Computed values

[PET-OMAD-S (machine-learned potential)] MoTiGe (#59): volume = 16 Å³/atom
[rVV10] In3N2 (#166): volume = 16 Å³/atom
[r2SCAN+D3(BJ)] Ti3Se2S4 (#12), at 2 GPa: volume = 19 Å³/atom
[HISS] Ca3SiS (#74): volume = 28 Å³/atom